{"compound": "In4La2Y3", "space_group": "P2_1/c, No. 14", "method": "r2SCAN", "Drude plasma frequency [eV]": 1.23, "Fermi velocity v_F (rms) [×10⁵ m/s]": 1.72, "product of electrical resistivity ρ and carrier mean free path λ [×10⁻¹⁶ Ω m²]": 59.9, "plasma frequency along the direction where it is lowest [eV]": 1.01, "largest intraband plasma frequency [eV]": 1.45, "resistivity scaling figure of merit ρλ for the best axis [×10⁻¹⁶ Ω m²]": 47.5}